Calculated properties

Formula  Symmetry  Theory  Remark  Energy of mixing from MgAg2Zn and MgPd2Zn in the P4/mmm structure [meV/atom]
ZnPdAgMg  Pmmm, #47  SG4  doubtful: the cell and its end members may not have kept one structure  21.64